First-principles data

InGa2N3 (Imm2), at 7.5 GPa; LDA (VWN); calculated Eg 0.9 eV
calcium strontium hafnium oxide (Ca2SrHf2O7) (#139); HISS+SOC; calculated Eg 6.0 eV